compound; system; theory; remark; energy difference between the polarities (polarized up minus down) [J/m²]
ferroelectric t-PbZr0.5Ti0.5O3(001) (P4mm) between (001)-oriented palladium plates with no voltage across them; 16 cation planes thick, ending in (Zr,Ti)O2 below and PbO above, ordered alloy, fcc Pd strained to fit the film, single domain; PBEsol with a finer k-mesh on r2SCAN+rVV10 geometries; "not checked against measurements; an interface reacted"; -0.98
a shorted capacitor of polar (Pca21) Hf0.5Zr0.5O2 (111) between Rh(111) electrodes; 6 cation planes thick, ordered alloy, fcc Rh strained to fit the film, abrupt single-domain model, polarization counted from cubic fluorite, with 1/2 F added for each outermost cation at its top interface; RPBE on r2SCAN+rVV10 geometries; not checked against measurements; 0.08
a shorted capacitor of polar (Pca21) Hf0.5Zr0.5O2 (001) on Ti-ended TiN(111) and under Ta(110); 8 cation planes thick, ordered alloy, rock-salt TiN and bcc Ta strained to fit the film, abrupt single-domain model, polarization counted from cubic fluorite; PBEsol with a finer k-mesh on r2SCAN+rVV10 geometries; not checked against measurements; -0.15
(0001)-oriented wurtzite Al0.67Sc0.33N between short-circuited titanium-terminated TiN(111) electrodes; 8 cation planes thick, ordered alloy with zigzag chains of the rarer cation, rock-salt TiN strained to fit the film, single domain, with Y in place of all the outermost cations at its top interface; LDA on r2SCAN+rVV10 geometries; "not checked against measurements; the electrode is strained by up to 5.6%; an interface reacted"; 0.32